1. Co12Hg2Si16O41Cl8 (Cm): r2SCAN+U+rVV10 Young's modulus 70 GPa
2. gallium chloride GaCl3 (P-31m): TASK theoretical excess of the least direct gap over the band gap in TASK 0.14 eV
3. hexagonal NbB2, O interstitial: r2SCAN binding energy of one added O atom -1.60 eV, volume that one added O atom takes up 12.6 Å³
4. calcium aluminum arsenide CaAl2As2 (P6_3/mmc): HSEsol formation energy -0.80 eV per atom
5. Cs4NiPtAs4 (C2/m): r2SCAN shear modulus 10 GPa, Young's modulus 25 GPa
6. Tc-Co compound Tc3Co (R-3m), (02-21) slab: r2SCAN work function 4.71 eV
7. lithium scandium zirconium oxide LiScZr11O23 (P1), neutral Zr monovacancy: r2SCAN change of the net moment by a vacancy 0.00 μB
8. nickel aluminum hafnium oxide NiAl16Hf7O40 (P1): r2SCAN0 formation energy -3.32 eV per atom
9. ordered Mg0.25Zn0.75O (Pmn2_1): r2SCAN's harmonic phonons, and in part a learned potential's expansion of a structure that it relaxed and DFT didn't zero-point shift of the gap, with r2SCAN's phonons -305 meV, shift of the gap at 300 K from the static crystal's, with r2SCAN's phonons -377 meV, change of the gap with temperature near 300 K, with r2SCAN's phonons -0.454 meV/K
10. titanium molybdenum nitride TiMo3N4 (P6_3mc): r2SCAN net magnetic moment 0.00 μB per atom
11. barium bismuth oxide Ba5Bi7O18 (P1): HSE06 theoretical least direct gap 1.31 eV
12. cadmium fluoride CdF2 (P4_2/mnm): HSE06 theoretical band gap 4.97 eV [experiment: CdF2 (Fm-3m): band gap = 8.0 eV (approximate)]